First-principles data

V4AlZn5 in P1 by PBEsol => average bond length from Zn to its 12 closest atoms 2.685 angstrom